DFT results

- beta-diniobium nitride, (0001) biaxial strain, ε = -2.4%: revTPSS (remark: doubtful: the k-mesh, or the interpolation on it, may be too coarse) density of states N(E) averaged over approximately E_F ± 0.2 eV 0.358 states/eV per atom
- Cu₃GaN in No. 221: r²SCAN+SOC density of states N(E) averaged over approximately E_F ± 0.2 eV 0.362 states/eV per atom
- PbGe in No. 186, (112̄0) biaxial strain, ε = +0.75%: LDA density of states N(E) averaged over approximately E_F ± 0.2 eV 0.110 states/eV per atom, E_strained − E_unstrained 1.042 meV/atom, average in-plane stress (tensile positive) 0.734 GPa
- Ir₂NiCuAl₄ in No. 65, +2.4% [010] uniaxial strain, lateral dimensions fixed: PBE density of states N(E) averaged over approximately E_F ± 0.2 eV 0.344 states/eV per atom, E_strained − E_unstrained 4.843 meV/atom, tension-positive uniaxial stress 4.648 GPa
- WN (tungsten mononitride) in No. 186, cell parameters taken from NbN: r²SCAN+rVV10 density of states N(E) averaged over approximately E_F ± 0.2 eV 0.802 states/eV per atom, mean Fermi velocity ⟨v_F⟩ 3.065 10⁵ m/s
- RhAl₂ in No. 225: WC density of states N(E) averaged over approximately E_F ± 0.2 eV 0.478 states/eV per atom, mean Fermi velocity ⟨v_F⟩ 8.043 10⁵ m/s
- Ag₂As₂S₃Te₃ in No. 8, +1% (001) biaxial strain, out-of-plane dimension fixed: PBE density of states N(E) averaged over approximately E_F ± 0.2 eV 0.344 states/eV per atom, E_strained − E_unstrained 0.346 meV/atom, average in-plane stress (tensile positive) 0.314 GPa
- cubic barium plumbate: PBEsol density of states N(E) averaged over approximately E_F ± 0.2 eV 0.134 states/eV per atom
- FeCrO₄ (iron(II) chromate), ultrathin sheet, in-plane uniaxial ε = -1.5%, ⊥ shortest lattice translation: PBE+U density of states N(E) averaged over approximately E_F ± 0.2 eV 0.111 states/eV per atom, DOS spin polarization near E_F 100 %, maximum local spin moment 3.428 μB
- SrMg in No. 221, under 4 GPa pressure: LDA density of states N(E) averaged over approximately E_F ± 0.2 eV 0.662 states/eV per atom, mean Fermi velocity ⟨v_F⟩ 5.191 10⁵ m/s
- PtAs₂ (platinum diarsenide) in No. 58, cell parameters taken from NiAs₂: r2SCAN density of states N(E) averaged over approximately E_F ± 0.2 eV 0.067 states/eV per atom
- LaPdCu₄ in No. 160, under 12 GPa pressure: PBEsol density of states N(E) averaged over approximately E_F ± 0.2 eV 0.470 states/eV per atom
- AgIn in R-3m: revPBE density of states N(E) averaged over approximately E_F ± 0.2 eV 0.368 states/eV per atom
- ZrHfNbN₃ in No. 44: WC density of states N(E) averaged over approximately E_F ± 0.2 eV 0.326 states/eV per atom
- Cs2AuAsI6 in P4/mmm: PBEsol density of states N(E) averaged over approximately E_F ± 0.2 eV 0.276 states/eV per atom
- A15 trivanadium silicide, (111) biaxial strain, ε = -1%: PBE density of states N(E) averaged over approximately E_F ± 0.2 eV 1.465 states/eV per atom, E_strained − E_unstrained 1.618 meV/atom, average in-plane stress (tensile positive) -2.545 GPa
- ScHfFe₄ in No. 216, (110) biaxial strain, ε = +3%: PBEsol density of states N(E) averaged over approximately E_F ± 0.2 eV 0.749 states/eV per atom, DOS spin polarization near E_F 13.23 %, maximum local spin moment 1.766 μB, average in-plane stress (tensile positive) 7.898 GPa
- ZrTaCN in No. 123: r2SCAN density of states N(E) averaged over approximately E_F ± 0.2 eV 0.320 states/eV per atom, mean Fermi velocity ⟨v_F⟩ 9.018 10⁵ m/s, isotropic shear modulus μ (Hill approximation) 189.2 GPa, Young's modulus (Voigt–Reuss–Hill average) 467.8 GPa, elastic stiffness constant C11 558.1 GPa, elastic stiffness constant C12 242.4 GPa
- ScPb2BiS6 in Fm-3m, on the lattice of ScPb2TaS6: PBEsol density of states N(E) averaged over approximately E_F ± 0.2 eV 0.450 states/eV per atom
- ZrTaTi₂Si₄ in No. 25: PBE density of states N(E) averaged over approximately E_F ± 0.2 eV 0.569 states/eV per atom
- SnPtTe4 in P2/m, -2.4% uniaxial strain along [010]: PBEsol density of states N(E) averaged over approximately E_F ± 0.2 eV 0.382 states/eV per atom, E_strained − E_unstrained 3.691 meV/atom, tension-positive uniaxial stress -1.744 GPa
- V₆AlSb in No. 200: WC density of states N(E) averaged over approximately E_F ± 0.2 eV 1.507 states/eV per atom
- VTaO₄ in No. 65: PBE density of states N(E) averaged over approximately E_F ± 0.2 eV 0.515 states/eV per atom, DOS spin polarization near E_F 94.56 %, isotropic shear modulus μ (Hill approximation) 93.57 GPa, Young's modulus (Voigt–Reuss–Hill average) 243.3 GPa, maximum local spin moment 1.755 μB, Poisson's ratio ν_H in the Hill approximation 0.300
- CoPd₃Si₄ in No. 6, under 8 GPa pressure: r²SCAN+rVV10 density of states N(E) averaged over approximately E_F ± 0.2 eV 0.258 states/eV per atom